First-principles data

At the r²SCAN level, Ag solute at the Σ7(321)[-111] STGB of fcc Rh (solute swapped for a Rh atom 2.4 Å from the plane of the boundary, one per 0.81 nm² of boundary area) (remark: this method missed its lab check) shows a solute segregation energy, referenced to a substitutional site in bulk Rh (negative values favour segregation) of -0.16 eV.